First-principles data

Sc2HfIr2 (space group P-3m1, trigonal) by PBEsol => density of states within about 0.2 eV of the Fermi energy 0.585 states/eV per atom, G_VRH 56.38 GPa, Young's modulus E in the Hill approximation 149.8 GPa, elastic constant C11 227.2 GPa, elastic constant C12 110.0 GPa, elastic constant C13 114.2 GPa
Hf3Ru2Ir (space group P4/mmm, tetragonal) by rev-vdW-DF2 => density of states within about 0.2 eV of the Fermi energy 0.516 states/eV per atom
FePt3Cu2(010) surface (space group Cmmm, orthorhombic), slab thickness = 17.5 Å by WC => density of states within about 0.2 eV of the Fermi energy 0.688 states/eV per atom, spin polarisation near the Fermi level -37.86 %, max. atomic spin moment m_s 3.160 μ_B
Nb3Se2 (space group I4/mmm, tetragonal), two-dimensional structure, 1-layer by rVV10 => density of states within about 0.2 eV of the Fermi energy 0.402 states/eV per atom